Calculated properties

## bare GaP (110) surface, reaction SbH3(g) → SbH2* + H* (dissociative adsorption; SbH2 goes to the Ga atom and H to the P atom) at two bonded surface atoms (bare Ga and bare P), 1.25 nm² cell
HSE06-D3(BJ)//r2SCAN+rVV10 results
remark: its k-points omit Γ, so the gap may be too wide
calculated electronic gap of the thin slab model with its surface states prior to the reaction step: 2.34 eV
pre-reaction HOMO level of the slab relative to E_vac: -6.03 eV
energy of the slab's lowest unoccupied state relative to the vacuum level before reaction: -3.69 eV
calculated band gap Eg of the thin slab with surface states at the transition-state geometry: 2.32 eV
calculated band gap Eg of the thin slab with its surface states in the product-adsorbed configuration: 2.33 eV

## non-crystalline HfO2 carrying OH at 6.7 nm⁻², recoil ejection of OH from the surface, kick along the outward normal to the group OH as a whole, which has 2 O-Hf bonds to the surface and whose O lies 1.41 Å below the highest atom, 1.19 nm² cell at 0 K
r2SCAN+rVV10 on r2SCAN geometries results
remark: not checked against measurements; a learned potential made the glass
unrelaxed binding energy of OH (cost of removal as a neutral unit, all atoms fixed): 6.51 eV

## Re in P63/mmc, N trapped at a vacancy, N next to 5 Re
r2SCAN results
smallest ħω of the three localized N modes in a rigid host lattice: 51 meV
second-lowest of the three local vibrational mode energies of N (host atoms fixed): 80 meV
vibrational quantum hν of N in a rigid host (stiffest of three modes): 82 meV

## amorphous ternary oxide containing gallium and zinc in a mole ratio of 2 to 1, O atom (of a hydroxyl; neighbours Ga at 1.94 Å (which has 3 O), Zn at 2.10 Å (4 O), Zn at 2.12 Å (4 O); H at 0.971 Å; 0.97 Å from the defect) at interstitial H (charge -1; as a hydroxyl; nearest metals Ga at 2.4 Å, Zn at 2.5 Å, Ga at 2.7 Å, Zn at 2.8 Å and Ga at 2.9 Å)
HSE06 on r2SCAN geometries results
remark: such values missed their lab check; a learned potential made the glass; metals trap two of the electrons; includes a lasting rearrangement of the glass
¹⁷O quadrupole coupling constant (C_Q): -6.62 MHz
electric field gradient asymmetry parameter: 0.74

## CaF2 in Fm-3m, Bi dopant on a Ca site
G0W0@r2SCAN + r2SCAN relaxation energies results
remark: spin-orbit coupling matters here, and is left out; an unsure finite-size correction; the carriers may be the host's own; a charge may not be stable; the host's gap may be too narrow; not converged with the cell's size; not checked against measurements
ε(+2/+3) − Ev: 1.56 eV
ε(+1/+2) − Ev: 1.77 eV

## monoclinic ZrO2, defect pair of a C dopant on an O site and a F dopant on an O site, charge 0, spin 1/2, on the O site with 4 Zr at a mean 2.21 Å and the O site with 3 Zr at a mean 2.09 Å, about C1 symmetry, nucleus: Zr with 6 O at 2.08 to 2.26 Å and 1 C at 2.27 Å, 2.27 Å from the atom with the most spin
DD-PBE0 on HSE06 geometries results
remark: this charge is never the stable one
⁹¹Zr quadrupole coupling constant CQ: -22.8 MHz
Voronoi atomic spin population ρ: 0.032 electrons

## gaseous TaO(NH2), name: amidooxotantalum
G0W0@ωB97X-D3(BJ)//ωB97X-D3(BJ) results
remark: not checked against measurements; spin-contaminated
IE of occupied level 7, numbered from the top with degenerate levels merged: 26.9 eV
IE of occupied level 8, numbered from the top with degenerate levels merged: 27.3 eV

## OH adsorbed on Si-terminated IrSi(011) (b < a < c) precovered with 15.3 Si nm⁻², 1.57 nm² cell
optB88-vdW//rev-vdW-DF2 results
remark: the same calculation in rev-vdW-DF2 missed its lab check on clean surfaces; the layer is metastable
formation energy referenced to gas-phase H2O and H2: -1.47 eV
change in adsorption energy relative to the clean surface (positive = weaker binding): -0.17 eV

## tetragonal rutile SnO2, defect pair of a Nb dopant on a Sn site and a Zn dopant on a Sn site, in its lowest form at each charge
HSE06 results
remark: the supercell may bias an open shell's anisotropy; not checked against measurements
(0/-1) charge transition level above the VBM at -1.5% hydrostatic volume change: 0.880 eV
(0/-1) charge transition level above the VBM at +1.5% hydrostatic volume change: 0.897 eV
CTL (0/-1) referenced to the valence band edge, -2% in-plane biaxial strain on (001): 0.864 eV
CTL (0/-1) referenced to the valence band edge, +2% in-plane biaxial strain on (001): 0.919 eV
thermodynamic transition level (0/-1) relative to the valence band maximum, uniaxial stress along [100] giving -1% strain, energetically preferred orientation: 0.889 eV
thermodynamic transition level (0/-1) relative to the valence band maximum, uniaxial stress along [100] giving +1% strain, energetically preferred orientation: 0.894 eV

## bixbyite In2O3 in Ia-3, defect pair of a N dopant on an O site and the H interstitial, net spin 1 μB at charge +1 and 0 μB at charge 0, in a metastable form at charge +1
HSE06 results
remark: one charge is never the lowest (negative U); the host also self-traps holes; from an extrapolated curve; such barriers missed their lab check, and real ones can be far lower
ΔEb for hole capture, q = 0 (classical, from potential energy curves along the configuration coordinate): 0.00 eV

## the reaction NH3* → NH2* + H* on Ir(211) precovered with 1.6 (MeCp) per nm², 1.82 nm² cell
r2SCAN+rVV10//rev-vdW-DF2 results
remark: the same calculation in rev-vdW-DF2 missed its lab check on clean surfaces' barriers; any barrier to entering the layer is left out
Ea,app (from the gas-phase reactant): -0.33 eV

## neutral hydrolysis in water of the Si–C linkage in Si(OH)3–CH2F (cluster model of a low-k film as made or after plasma exposure), 3 further explicit waters, in pure water, an alternative to the lowest path found, associative path
r2SCAN-D4/SMD//B3LYP-D4 results
remark: this method missed its lab check
maximum Gibbs energy rise from the reactants or any minimum to a later transition state at 25 °C: 163.8 kJ/mol

## Al2O3/4H-SiC(0001) stack, O atom (bonded to 3 Al at 1.79 to 1.96 Å; 4.8 Å from the defect's centre; 4.0 Å into the amorphous Al2O3 from the interface at the C face (000-1) of 4H-SiC) at an O vacancy (charge -2; 1.8 Å into the amorphous Al2O3 from the interface at the C face (000-1) of 4H-SiC) in a stack
PBEsol ΔSCF on HSE06 geometries results
remark: atoms' shifts narrowly missed their lab check; one small model of the interface
O 1s core-level shift relative to the same atom in the defect-free structure: -0.49 eV
contribution of initial-state effects to the oxygen 1s XPS shift compared with the same atom without the defect: -0.51 eV
ΔEB^final(O 1s), screening term only, vs. the same atom without the defect: 0.02 eV

## wurtzite BeO in P63mc, B on Be's site, net spin 0 μB at charge -1 and 1 μB at charge -2
HISS results
remark: it has rearranged away from the named sites; one charge is never the lowest (negative U)
ΔQ (-1/-2): 3.96 amu^½ Å
maximum atomic displacement between charge states -1 and -2: 0.60 Å

## AlTa2C in P63/mmc, Cd diffusing by the vacancy mechanism, on Al's site, paired with a vacancy of Al
PBEsol on r2SCAN geometries results
remark: not checked against measurements; activation energies built on it missed their lab check
migration energy in the (001) plane: 0.70 eV
highest transition-state energy among the impurity hops, referenced to the ground-state impurity–vacancy complex: 0.58 eV

## unpassivated RuO2(110) surface, reaction H2O → OH* + H* (dissociative adsorption), 1.18 nm² cell
rev-vdW-DF2//r2SCAN+rVV10 results
remark: not checked against measurements; its electronic state is in doubt; r2SCAN+rVV10's magnetism here may be an artefact
energy of adsorption before reaction, with negative values for bound states: -1.27 eV
reaction energy ΔE, separated reactants → product: -1.30 eV

## amorphous ternary oxide containing indium and gallium in a mole ratio of 2 to 1, O atom (bonded to 3 In and 1 Ga; 2.60 Å from the defect) at an O vacancy holding one H (charge +1; as H on metal; the missing O was bonded to 4 In; nearest metals In at 2.0 Å, In at 2.3 Å, In at 2.4 Å, In at 2.5 Å and In at 3.3 Å)
r2SCAN results
remark: not checked against measurements; a learned potential made the glass; includes a lasting rearrangement of the glass; without the cell's charged background, about 0.2 eV higher per unit of positive charge; with the core hole its sign may differ
ΔEB(O 1s, initial state) with respect to the pristine-film O average: 0.14 eV
O 1s binding energy shift without final-state effects, relative to the same atom in the absence of the defect: 0.28 eV

## aqueous reaction Si(OH)F2-NHSiH3 + H2F3⁻ (Si–N scission, SiN_x cluster model), 3 further explicit waters, etchant at 1 mol/L, associative path
ωB97M-V/SMD//B3LYP-D4 results
remark: this method missed its lab check; no saddle was found, so a constrained structure stands in for it
E_elec(TS3, Si–N cleavage) − ΣE_elec(isolated reactants): -64.0 kJ/mol

## aqueous cleavage of the Si-O bond of Si(OH)2-O in the ring Si(OH)2O(SiH2O)2 (a cluster model of strained SiO2) by F⁻ with NH4⁺, 3 further explicit waters, etchant at 1 mol/L, its parts already together, associative path
PBE0-D3(BJ)/SMD//B3LYP-D4 results
remark: this method missed its lab check; the change with temperature is unreliable
base-10 logarithm of the per-bond Eyring rate in s⁻¹ at 80 °C and a pre-associated etchant concentration of 1 mol L⁻¹: 4.4

## C_i near SiO2/4H-SiC on the polar (0001) and (0001̄) faces (model 3), 4.9 Å into the amorphous SiO2 from interface 1, the Si face, (0001), of 4H-SiC against SiO2, bonded to 1 O + 1 Si at charge +2, bonded to 1 O + 2 Si at charge -1
HSE06 results
remark: one site in one model; the defect moves or rebonds away from this site; its depth differs with its charge
total spin magnetisation in charge state +2: 0.00 μ_B
minimum bond length at the C atom (C–O bond), charge state +2: 1.109 Å
IAO partial charge on C (charge state +2): 0.28 e

## gaseous MoBr3, name: molybdenum tribromide
binary-encounter-Bethe (BEB) theory on G0W0 levels//ωB97X-D3(BJ) results
remark: not checked against measurements
electron-impact total ionization cross section (TICS) at 10 eV: 0.156 Å²
electron-impact total ionization cross section (TICS) at 12 eV: 0.989 Å²
electron-impact total ionization cross section (TICS) at 15 eV: 4.23 Å²
electron-impact total ionization cross section (TICS) at 20 eV: 8.88 Å²
electron-impact total ionization cross section (TICS) at 30 eV: 14.2 Å²
electron-impact total ionization cross section (TICS) at 50 eV: 17.7 Å²

## the reaction Rh(acac)(CO)2* → Rh(CO)2* + acac* on Rh(211) precovered with 7.3 CO per nm², 1.78 nm² cell, acac: acetylacetonate
rev-vdW-DF2 results
stretched Rh-O bond length in the TS geometry (bond breaking): 2.82 Å
ν_imag of the transition state (magnitude, slab frozen): 46 1/cm
net adsorbate charge at the transition state from Bader analysis: -0.20 e
ZPE correction to the forward barrier: -0.01 eV

## Co(acac)2(g) + O(g) → Co(CH3C(O)CHC(CH2)O)(acac)(g) + OH(g), acac: acetylacetonate
ωB97M-V//ωB97X-D3(BJ) results
remark: this method missed its lab check on activation energies
activation enthalpy at 298 K (from separated reactants, sextet path): 19.7 kJ/mol

## vapor-phase SiHCl insertion into a bond of SiCl4 producing SiHCl2SiCl3
PBE0-D3(BJ)//ωB97X-D3(BJ) results
enthalpy change of the reaction at 298 K: -208.1 kJ/mol

## Si52N56H16 model of Si-rich a-SiN:H with 13% hydrogen content, reaction Si-Si + HCl → Si-Cl + H-Si of one molecule with one Si-Si bond, at one 2.6 Å bond picked for a low product, with the attacked Si bonded to 2 N and 2 Si, and the leaving Si to 1 N and 3 Si at angles of 109°, 112° and 126° to the bond, in the product
r2SCAN+rVV10 results
remark: the glass is a bond-switching model; the molecule splits at another bond first
Si–Si distance between the attacked center and the leaving atom: 3.25 Å
d(Si–Cl) between the attacked atom and the Cl from the molecule: 2.19 Å
d(Cl_molecule–H_transferred): 2.47 Å
distance between the leaving Si and the transferred H: 1.51 Å

## β-Ga2O3 in C2/m, Ca on Ga's site next to Cl on O's site, charge +1, spin 1/2, on the O site with 3 Ga at a mean 1.91 Å and the Ga site with 6 O at a mean 2.00 Å, about C1 symmetry
HSE06 results
integrated spin density summed over all Ca sites: 0.00 electrons
integrated spin density summed over all Cl sites: 0.00 electrons
integrated spin density summed over all Ga sites: -0.01 electrons
integrated spin density summed over all O sites: 1.02 electrons

## wurtzite GaN in P63mc, Sn on Ga's site next to a vacancy of N, charge +1, spin 1/2, about C1 symmetry, nucleus: Sn with 3 N at 2.10 to 2.13 Å, part of the defect, 3.04 Å from the atom with the most spin
DD-PBE0 on HSE06 geometries results
Voronoi atomic spin population ρ: 0.124 electrons

## adsorbate-free TiN(100), one impact of a neutral 50 eV Ar atom, incident along the normal, aimed at a point 0.1 Å from the highest atom, which is N, on a line that passes 0.10 Å from N at the top and 0.10 Å from Ti 2.2 Å below the top, slab at 0 K, depths below the host's highest atom, negative above it
r2SCAN molecular dynamics results
remark: one trajectory, not a mean
distance of the incident particle from the nearest target atom 26.3 fs into the simulation: 1.46 Å
distance of the incident particle from the nearest target atom 48.5 fs into the simulation: 2.12 Å
distance of the incident particle from the nearest target atom 112.3 fs into the simulation: 2.50 Å
distance of the incident particle from the nearest target atom 143.1 fs into the simulation: 2.78 Å
distance of the incident particle from the nearest target atom 167.1 fs into the simulation: 3.17 Å
distance of the incident particle from the nearest target atom 191.2 fs into the simulation: 3.80 Å

## bimolecular gas-phase abstraction step F + SiH2I2 → SiHI2 + HF
r2SCAN-D4 on a saddle from the learned potential OrbMol-v2 results
remark: not checked against measurements; DFT didn't confirm this saddle
ΔEel(TS) vs. isolated reactants for the S = 1/2 path: -1.2 kJ/mol

## Ti2N in P42/mnm, Na interstitial
r2SCAN results
Na magnetic moment: 0 μ_B
relaxation volume: 10.9 Å^3
d_min(Na-Ti): 2.33 Å
d_min(Na-N): 2.53 Å

## wurtzite AlN in P63mc, defect pair of an O dopant on a N site and an Y dopant on an Al site, charge +1, atom: Y with 4 N at 2.14 to 2.87 Å and 1 O at 2.19 Å, part of the defect
PBEsol ΔSCF on r2SCAN geometries results
remark: such values missed their lab check, which had only other elements
Y 3d XPS chemical shift vs. Y on the Al site (q = 0): 1.06 eV

## bilayer of MoSiGeN4 (N-Si-N-Mo-N-Ge-N from the bottom) on MoSiGeN4 (N-Ge-N-Mo-N-Si-N from the bottom) sliding from AbBcBbA BcCaCcB to AbBcBbA CaAbAaC stacking, sites lettered from the bottom, anions in capitals
rev-vdW-DF2 results
remark: not checked against measurements
EDW (shear wall, FK model): 1.540 eV/nm
tensile domain-wall energy per unit length in the FK model: 2.598 eV/nm
width of a tensile stacking boundary according to the Frenkel-Kontorova model: 11.29 nm